Simulation summary

| Compound | Symmetry | Functional | Remark | Formation energy from the elements [eV/atom] |
|---|---|---|---|---|
| Cd$_2$Sc$_2$O$_5$ | R3m | DFT (LDA) | doubtful: it includes the strain energy of another functional's geometry | -2.63 |
| SrAgNiZn | R3m | DFT (LDA) | doubtful: it includes the strain energy of another functional's geometry | -0.09 |